Calculated properties

Within r2SCAN+rVV10, the band of the antisymmetric N-C stretch of CH2 bonded to C and N (mixed with the rock of CH3 bonded to C; 3 modes per cell) at the reacting site after the step O-H* + Hf(NEt2)4 → O-Hf(NEt2)3* + HNEt2 on (101) surface of α-cristobalite SiO2 with 4.9 Q³ silanols/nm² (1.6 nm² supercell) (remark: the product may have lower forms) is found to have a mean length of the bonds involved in the stretch of 1.462 Å, a longitudinal Cartesian force constant between the bonded atoms of 17.8 eV/Å² and a proportion of the band due to the named motion of 58 %.

The band of the symmetric C-H stretch of CH2 bonded to O and Ru (one mode per cell) at the reacting site after the step OMe* → H2C=O* + H* (earlier: OMe is adsorbed alone) on bare Ru(0001) (1.0 nm² cell) was studied in GGA-PBEsol (remark: the product may have lower forms), where its mean length of the bonds involved in the stretch equals 1.107 Å.

The band of the O-H stretch of OH bonded to two Al (mixed with the O-H stretch of weakly hydrogen-bonded OH bonded to two Al; one mode per cell) at the reacting site before the step O-H* + (O)2MoF4* → (O)3MoF3* + HF (earlier: MoF6 binds at O-H and loses F as HF, then the grafted group loses F as HF to another O-H) on α-Al2O3(0001) (hydroxylated, bridging OH: 15.3 nm⁻²) (1.4 nm² supercell) was studied in rev-vdW-DF2, where its mean length of the bonds involved in the stretch equals 0.973 Å.

Within rev-vdW-DF2, the band of the C-H stretch of CH3 bonded to N (the 3rd highest in wavenumber of 3 such; one mode per cell) at the reacting site after the step N-H* + Hf(NMe2)4 → N-Hf(NMe2)3* + HNMe2 on amorphous Si3N4 at surface coverages of 4.3 nm⁻² for NH2 and 4.3 nm⁻² for NH (1.2 nm² supercell) (remark: one small patch, and a learned potential made the glass; the product may have lower forms) is found to have a mean length of the bonds involved in the stretch of 1.110 Å.

The band of the Ge-H stretch of GeH bonded to Ge and two Si (one mode per cell) at the reacting site before the step O-H* + Hf(NMe2)4 → O-Hf(NMe2)3* + HNMe2 on Si0.5Ge0.5(100), with OH on each dimer's Si and H on its Ge, on alternate sides of the row (1.2 nm² cell) was studied in rev-vdW-DF2 (remark: one random arrangement of the alloy), where its mean length of the bonds involved in the stretch equals 1.559 Å.

The band of the antisymmetric N-H stretch of NH2 bonded to two Hf (2 modes per cell) at the reacting site before the step N-H* + MoO2Cl2 → N-MoO2Cl* + HCl on monoclinic HfO2(001) surface after amination, with 3.8 bridging NH2 per nm² and 3.8 bridging OH per nm² (1.1 nm² supercell) was studied in GGA-PBEsol, where its mean length of the bonds involved in the stretch equals 1.024 Å.

Within rev-vdW-DF2, the band of the antisymmetric Si-C stretch of CH3 bonded to Si (mixed with the rock of CH3 bonded to Si; 2 modes per cell) at the reacting site after the step Ge-H* + SiMe3(NMe2) → Ge-SiMe3* + HNMe2 on H-terminated Ge(100)-(2×1) (one H per dimer atom) (1.3 nm² supercell) (remark: the product may have lower forms) is found to have a mean length of the bonds involved in the stretch of 1.882 Å.

The band of the antisymmetric C-H stretch of CH3 bonded to N (the higher in wavenumber of 2 such; 3 modes per cell) at the reacting site after the step N-H* + Hf(NEtMe)4 → N-Hf(NEtMe)3* + HNEtMe on NH2/H-terminated Si(100)-(2×1) (one of each per dimer, all NH2 on the same side of the dimer row) (1.2 nm² supercell) was studied in rev-vdW-DF2 (remark: the product may have lower forms), where its mean length of the bonds involved in the stretch equals 1.104 Å.

Within GGA-PBEsol, the band of the N-H stretch of hydrogen-bonded NH bonded to C and Si (one mode per cell) at the reacting site before the step O-SiH2(NHtBu)* + H2O → O-SiH2(OH)* + tBuNH2 (earlier: SiH2(NHtBu)2 binds at O-H and loses NHtBu as tBuNH2) on OH-terminated amorphous InGaZnO4 (6.9 OH nm⁻²) (1.2 nm² supercell) (remark: one small patch, and a learned potential made the glass) is found to have a mean length of the bonds involved in the stretch of 1.038 Å.

The band of the C-C stretch of CH3 bonded to C (one mode per cell) at the reacting site before the step Et* → CH2=CH2* + H* (earlier: Et is adsorbed alone) on bare Mo(110) (1.1 nm² cell) was studied in r2SCAN+rVV10, where its mean length of the bonds involved in the stretch equals 1.517 Å and its longitudinal Cartesian force constant between the bonded atoms equals 16.9 eV/Å².